Pb2ZrTiO6 (R3m) by HSE06 => calculated largest gap near E_F 3.883 eV, calculated energy of the lowest unoccupied state relative to the highest occupied state 3.883 eV
Fe4CoPd2Ni (P4/mmm), neutral point defect V_Ni, 32-atom cell by r2SCAN+rVV10 => density of electronic states g(E) within roughly 0.4 eV on either side of the Fermi level 0.732 states/eV per atom, degree of spin polarisation around E_F -65.72 %, net magnetic moment of the simulation cell (spin only) 60.63 Bohr magnetons, maximum local spin moment 3.170 Bohr magnetons
Pd5AgSi (P4/mmm) by MS1 => density of electronic states g(E) within roughly 0.4 eV on either side of the Fermi level 0.585 states/eV per atom
Ga4PAs3 (Cm), point defect C_As (site 6 of 6), 1 in 12 by PET-MAD-S 1.6+D3(BJ) (machine-learned potential) => substitution energy E_sub 2.4 eV